{"compound": "tetragonal Ba2Pt4Ga3Ge", "space_group": "P-4m2", "method": "r2SCAN", "interband ε2 (3 eV)": 8.0, "interband ε2 (5 eV)": 5.7}
{"compound": "hexagonal Nb2Fe3Cu", "space_group": "P63/mmc", "method": "r2SCAN", "width of hyperbolic range [eV]": 0.00, "mean interband ε2 from 800 to 2500 nm": 64}
{"compound": "monoclinic PdH2Br6", "space_group": "C2/c", "method": "r2SCAN+rVV10 shifted to the HSE06 gap", "calculated onset above band gap [eV]": 0.20, "onset of direct absorption at 10 per μm [eV]": 2.11, "direct absorption at 589 nm [per μm]": 9.4, "efficiency of an ideal solar cell 0.5 μm thick by direct absorption [%]": 22.5}
{"compound": "orthorhombic SrEuBi4", "space_group": "Amm2", "method": "r2SCAN+rVV10", "sizes of spin moments (with spin-orbit coupling, Eu) [μB]": 6.84}
{"compound": "tetragonal Sc2MgPd9", "space_group": "P4/mmm", "method": "r2SCAN", "nearest neighbours (Mg–Pd) [Å]": 2.79, "nearest neighbours (Pd–Pd) [Å]": 2.79, "nearest neighbours (Sc–Pd) [Å]": 2.79}
{"compound": "trigonal Li2ThSb2", "space_group": "P-3m1", "method": "r2SCAN+rVV10", "mean electron effective mass [electron masses]": 0.49}
{"compound": "hexagonal Hf3Rh2Zn3", "space_group": "P-62m", "method": "r2SCAN", "width of hyperbolic range [eV]": 0.00, "mean interband ε2 from 800 to 2500 nm": 57}
{"compound": "RbTl2PbBr5", "space_group": "Immm", "method": "r2SCAN shifted to the HSE06 gap+SOC", "calculated onset above band gap [eV]": 0.00, "onset of direct absorption at 10 per μm [eV]": 2.73, "direct absorption at 589 nm [per μm]": 0.00, "efficiency of an ideal solar cell 0.5 μm thick by direct absorption [%]": 15.0}
{"compound": "monoclinic K2BaPuO4", "space_group": "P2/m", "method": "HSE06", "calculated least direct gap [eV]": 3.28}
{"compound": "monoclinic FeCo2Pt8", "space_group": "C2/m", "method": "r2SCAN", "electrons per atom (filled shells, Fe 3d)": 6.4, "band centre from the Fermi level (filled shells, Fe 3d) [eV]": -3.90, "electrons per atom (filled shells, Co 3d)": 7.6, "band centre from the Fermi level (filled shells, Co 3d) [eV]": -2.81, "electrons per atom (filled shells, Pt 5d)": 9.0, "band centre from the Fermi level (filled shells, Pt 5d) [eV]": -3.59}
{"compound": "Ba2CaYTe4", "space_group": "P2/m", "method": "r2SCAN+rVV10", "interband ε2 (3 eV)": 3.6, "interband ε2 (5 eV)": 8.5}
{"compound": "Fe6ZnP4", "space_group": "Amm2", "method": "r2SCAN+SOC", "spin magnetisation [T]": 0.53}